At the r2SCAN+rVV10 level, a cobalt substitutional on nickel (Co_Ni) in VNi2Al (#225) (on 1 of 16 sublattice sites) (remark: doubtful) shows a net spin moment of the cell of 2.887 μB.